DFT (PBEsol) predicts that BaCd₂S₃ (barium cadmium sulfide) in Cmmm (external pressure of 4 GPa) has a maximum first-shell bond length around barium of 3.203 Å and a change in cell volume of -9.434 %.